Simulation summary

hybrid DFT (HSE06) gives CaRuC (P4/nmm) (pressure: 4.5 GPa) a volume of 17.7 Å³ per atom.
PET-OMAD-S (machine-learned potential) gives Mg₂PbCl₆ (P3̄1m) a volume of 24.7 Å³ per atom.
r²SCAN+D3(BJ) predicts that C₂H₆S₂ (P2₁2₁2₁) (sheared by +1.5% between the [100] and [010] axes) has a hole mass (harmonic mean over directions) of 3.663 m_e, an energy relative to the unstrained cell of 0.126 meV/atom and a shear stress of 0.084 GPa.
DFT-PBEsol predicts that AlBPSb (Pm) (-3% (001) biaxial strain, out-of-plane dimension fixed) has an energy relative to the unstrained cell of 19.61 meV/atom and a mean in-plane stress, positive in tension of -5.837 GPa.
DFT (r2SCAN) predicts that Sn₅Ge₆C (P3m1) has a lattice constant a of 4.187 Å, a lattice constant c of 20.64 Å, a density of 5.518 g/cm³ and a mean distance to the nearest neighbour of 2.467 Å.
SOGGA gives B1 YN (biaxially strained by -0.8% in the (110) plane) (remark: without LO-TO splitting) a highest zone-center phonon frequency of 223 cm⁻¹.
DFT (r2SCAN) gives Ni2Pd4Ge3 (Amm2) (+2% biaxial strain in the (001) plane, other dimensions held) a calculated band gap of 0.00 eV.
HSE12s predicts that SrPd₂AsP₃ (Imm2) has a volume of 20.1 Å³ per atom.